First-principles data

[the learned potential PET-MAD] LiAlH4 (lithium alanate) (#88): energy of the lowest competing structure found in a search relative to this crystal = -32 meV atom⁻¹